First-principles data

| crystal | system | theory | remark | result |
|---|---|---|---|---|
| (101) surface of α-cristobalite SiO2 with a single-silanol density of 4.9 nm⁻² | surface O atom (bonded to Si, and to Zr of the adsorbate; 0.1 Å above the adsorbate-free surface's top heavy atom) beside reacted ZrCp(NMe2)3 (turned into C11H24N3Zr (with H from the slab, on O)), at a coverage of 0.61/nm² | HSE06 ΔSCF on r²SCAN+rVV10 geometries | its lab check passed, but had no case like this; other products may be lower | BE(O 1s) relative to E_vac of the surface prior to adsorption (single-line experimental calibration) 536.09 eV; ΔEB(O 1s) relative to the substrate line -1.86 eV |
| clean surface of Al2O3 in the amorphous phase | surface O atom (bonded to 3 Al; 0.7 Å below the surface's top heavy atom) | PBEsol ΔSCF on r²SCAN+rVV10 geometries | one small patch, and a learned potential made the glass | O 1s CEBE (vs. vacuum, calibrated to one measured line) 536.54 eV; ΔEB(O 1s) relative to the substrate line -0.35 eV |
| OH-terminated m-HfO2(-111) (terminal OH: 2.3 nm⁻², bridging OH: 2.3 nm⁻²) | surface O atom (bonded to 3 Hf, and to Hf of the adsorbate; 0.9 Å below the adsorbate-free surface's top heavy atom) beside the adsorbed product of the step O-H* + O-HfBr3* → (O)2HfBr2* + HBr (earlier: HfBr4 binds at O-H and loses Br as HBr), at a coverage of 0.76/nm² | r²SCAN ΔSCF on r²SCAN+rVV10 geometries | its lab check passed, but had no case like this; the product may have lower forms | BE(O 1s) relative to E_vac of the surface prior to adsorption (single-line experimental calibration) 535.40 eV; ΔEB(O 1s) relative to the substrate line 0.20 eV; O 1s BE shift from the substrate line (initial-state part only) 0.25 eV; final-state (screening) contribution to the O 1s binding energy shift from the substrate line -0.05 eV |